First-principles data

Formula & Symmetry & Case & Method & Remark & Result \\
\hline
MgHf2Zn & P4mm & - & DFT-PBEsol & - & formation energy from the elements -0.09 eV atom⁻¹ \\
Sn-Cu-In compound Sn3Cu2In & P-6m2, hexagonal & - & DFT-PBEsol & without LO-TO splitting & maximum zone-center phonon frequency (no LO-TO splitting) 180 cm-1 \\
Al2B2AsP3 & Pm, monoclinic & - & hybrid DFT (HSE06) & - & formation energy from the elements -0.32 eV atom⁻¹ \\
GaHBr & C2/m & - & DD-r2SCANH & - & theoretical VBM–CBM gap 3.67 eV \\
BaSnN2 (barium tin nitride) & I-42d, tetragonal & - & hybrid DFT (HSE06) & - & wavenumber of the lowest-lying optical phonon at the Brillouin zone centre (negative if imaginary) 97.91 cm-1 \\
CsTaOI3Br & P1 & - & rVV10 & - & density ρ 5.608 g/cc; average nearest-neighbor distance 2.618 Å; lattice constant a 3.983 Å; cell parameter along the b axis 7.319 Å; length of lattice vector c 8.896 Å; mean first-shell distance at the I site 2.813 Å \\
ordered In0.8Ga0.2P0.6As0.4 & Imm2, orthorhombic & - & DFT (r2SCAN) & - & orientationally averaged effective hole mass (harmonic average) 0.125 m₀ \\
FeTaF6 (iron tantalum fluoride) & Fm-3m, cubic & +1% uniaxial strain along [001] & r2SCAN+rVV10 & - & cell volume per atom 16.2 Å3/atom \\
PdGe (palladium monogermanide) & P213, cubic & at 5 GPa & DFT (LDA) & - & DOS within ~0.2 eV of E_F 0.324 states/eV per atom \\
MgRuNi2C (magnesium ruthenium nickel carbide) & P4/mmm, tetragonal & - & PET-OMat-S (machine-learned potential) & without LO-TO splitting & maximum zone-center phonon frequency (no LO-TO splitting) 538 cm-1 \\
Ta-Ag-Pt-Zn compound TaAgPtZn & I-4m2, tetragonal & on the lattice of TaRhPtZn & vdW-DF & - & DOS within ~0.2 eV of E_F 0.354 states/eV per atom; average v_F 2.758 10⁵ m/s \\
ScNi4Au & F-43m & +3.6% uniaxial strain along [111] & r2SCAN+SOC & - & cell volume per atom 13.0 Å3/atom \\